Task: estimate the r²SCAN result for cubic NbV2Ru [Fm-3m].
Answer: K0 230 GPa

Q: What does r²SCAN give for hexagonal HfZr2 [P-62m]?
A: The σ_abs/V for a small spherical nanoparticle in water at λ = 400–700 nm is 11 μm²/μm³ and the σ_abs/V for a small spherical nanoparticle in water at λ = 700–1350 nm is 3.9 μm²/μm³.

Q: What does r²SCAN give for orthorhombic Ni4SbAs [Imma]?
A: The hyperbolic bandwidth is 0.00 eV and the average interband ε₂ between 800 and 2500 nm is 37.

Task: estimate the r²SCAN+rVV10 result for C16H20ClNO2 [P-1].
Answer: electron effective mass 7.40 m_0

Q: What does r²SCAN give for orthorhombic Ta3NbCo2 [Fmm2]?
A: The DOS at EF is 0.80 per eV per atom.

Q: What does r²SCAN give for FePS [Pmn21]?
A: The σ_abs/V for a small spherical nanoparticle in water at λ = 400–700 nm is 7.6 μm²/μm³ and the σ_abs/V for a small spherical nanoparticle in water at λ = 700–1350 nm is 2.9 μm²/μm³.

Q: What does HSE06 give for cubic CuAlSi [F-43m]?
A: The theoretical Eg is 0.00 eV.

Q: What does r²SCAN+rVV10 give for monoclinic Nb2RhTe6 [C2/m]?
A: The interband imaginary permittivity ε″ at 0.5 eV is 49, the interband imaginary permittivity ε″ at 0.75 eV is 31, the interband imaginary permittivity ε″ at 1 eV is 21, the interband imaginary permittivity ε″ at 1.25 eV is 16, the interband imaginary permittivity ε″ at 1.5 eV is 12 and the interband imaginary permittivity ε″ at 2 eV is 11.